First-principles data

When orthorhombic PbSnGeSiO8 [Pmmm, orthorhombic] is calculated with PBE (remark: doubtful: it includes the strain energy of another functional's geometry), the energy of mixing from Sn2GeSiO8 and Pb2GeSiO8 in the Pmmm structure is -8.646 meV/atom.